DFT results

Within r²SCAN+rVV10, the reaction In-O-H* + ZnEt2 → In-O-ZnEt* + C2H6 (next cycle's ligand exchange; following O-H* + InMe3 → O-InMe2* + CH4 and then O-InMe2* + H2O → O-InMe(OH)* + CH4 and then O-InMe(OH)* + H2O → O-In(OH)2* + CH4; the grafted In is bonded to one O and one OH of the surface) on (101) surface of α-cristobalite SiO$_2$ with 4.9 Q³ silanols per nm² (1.63 nm² supercell) (remark: the starting surface has a lower form) is found to have a ΔZPE (adsorbed reactants → transition state) of -0.06 eV, a zero-point vibrational energy (ZPVE) correction to the transition state energy with respect to the isolated reactants of -0.04 eV and a ZPE contribution to the adsorption energy of the intact reactant of 0.02 eV.